Simulation summary

ZnGaInO4 (No. 10), indium vacancy next to a tin substitutional on gallium (V_In–Sn_Ga), cation-ordered structure, In site coordinated by 6 O, average distance 2.19 Å, total magnetic moment 1 μB for q = -1 and 0 μB for q = -2; HISS + one-dimensional multiphonon theory with HSE06 coupling (remark: the same atoms are lower as another defect; from an extrapolated curve; near or past the s-wave limit, so it only shows fast capture; such values missed their lab check badly, and real capture can be far faster); hole capture cross section by direct multiphonon emission at room temperature for the defect in charge state -2 4.1e-14 cm²
4H-SiC, carbon vacancy next to a phosphorus substitutional on carbon (V_C–P_C), on a hexagonal C lattice site and a quasi-cubic C lattice site, respectively, total spin moment 0 μB in the +1 charge state and 1 μB in the 0 charge state; HISS + one-dimensional multiphonon theory with HSE06 coupling (remark: one charge is never the lowest (negative U); from an extrapolated curve; other routes probably dominate; such values missed their lab check badly, and real capture can be far faster); σ_n (direct multiphonon, 300 K, q = +1) 3.4e-16 cm²